Simulation summary

| compound | space group | case | functional | remark | result |
|---|---|---|---|---|---|
| Rb2RaH4 | I-42d, no. 122 | - | PBEsol | - | ρ 4.43 g/cm3 |
| ferruccite (NaBF4) | Cmcm | - | HSE06 | - | calculated minimum vertical gap between the valence and conduction bands 10.84 eV |
| excess hole in rutile-structured SnO2 | - | - | Our DFT code (PBEsol with a tuned U) | - | self-trapping energy 0.148 eV; energy barrier for hopping 0.394 eV; optical depth of the trap 1.52 eV |
| Si: silicon with 1 P added and 3 Si removed, in charge state −1, structure d1e729 | - | - | Our DFT code (PBEsol) | - | energy referenced to the starting point -0.22 eV |
| magnesium-doped CuAlO2 with a dopant concentration of 10^15.8 cm⁻³, annealed at 775 °C after growth at 1100 °C, an anion share of 1, a copper share of 0.5 and a hydrogen partial pressure of 10^−2 bar | - | - | VASP (PBEsol) | hydrogen from H2 or its compound with the anion, whichever gives it the lower chemical potential | common logarithm of the compensating charge per cubic centimetre 16.72 |
| Rh3CuSn2 | Cmmm | - | PBEsol | - | ρ 11.14 g/cm3; DOS at the Fermi level 0.34 per eV per atom |
| silicon grown at 610 °C under a hydrogen partial pressure of 10^0 bar with indium and tin concentrations of 10^16.1 and 10^20 cm⁻³ respectively | - | - | HSE with exchange set by host (25% Si, 33% Ge) | - | log10 p (cm^-3) 16.00; acceptor binding energy 0.131 eV |
| Cs3Mg(PH2)2(PO4) | P-1, no. 2 | - | r2SCAN | - | formation energy -1.46 eV/atom |
| SnSi37 | R3, no. 146 | - | r2SCAN | - | K_0 95 GPa |
| NV⁻ defect with cap-site Ge in 0.8% ¹³C diamond strained by (+2%, +2%, +2%) | - | - | VASP (PBE) and PyCCE | - | isotropic hyperfine coupling of ¹³C at C1 91.6 MHz; number of nuclear memories per center 0.232; Ramsey dephasing time 3.13 µs |
| ZrSn3O8 | P2, no. 3 | - | HSE06 | - | calculated minimum vertical gap between the valence and conduction bands 4.24 eV |
| Na2Sn2S3 | C2/c, no. 15 | interstitial H | r2SCAN+rVV10, against HSE06's band edges | - | donor level below the CBM 0.54 eV; acceptor level of interstitial hydrogen above the valence-band maximum 0.93 eV; depth ΔE of the deepest defect level from the closer of E_c and E_v 0.54 eV |
| K2HfF6 | P-3m1, no. 164 | element: F, temperature: 800, vacancies: 0 | PET-MAD, by classical dynamics | an upper limit | log10 D*(F) at 800 K (value or upper limit, perfect crystal, universal-potential MD) -8.03 cm²/s; log10 of the F-ion conductivity (or its upper bound) at 800 K in the defect-free crystal from MD with a universal machine-learning potential -3.08 S/cm |
| Ag2ZnBr4 | Fd-3m, no. 227 | - | r2SCAN+rVV10, Reuss's bound at 300 K | - | bulk modulus in the Reuss approximation at T = 300 K from the r2SCAN meta-GGA 42 GPa |
| Tl3GaS3 | C2/c | - | optB86b-vdW | - | magnetic moment 0.00 μB per atom |
| (001)-oriented CsNaPd4As4 surface | P4/mmm, no. 123 | alternate slab termination | r2SCAN | - | surface energy σ 0.49 J/m² |